At the rev-vdW-DF2 level, an ordered monolayer of the aminosilane C22H49NSi (O-H* + R-SiMe2(NMe2) → O-SiMe2R* + HNMe2, R = octadecyl) on hydroxylated rutile SnO2(110), with 4.7 terminal OH and 4.7 bridging OH per nm² (remark: not checked against measurements; sensitive to the slab's thickness; a small difference, which magnifies errors) shows an incremental reaction energy per added molecule (2.33 → 3.11 nm⁻², negative if exothermic) of -0.6 eV.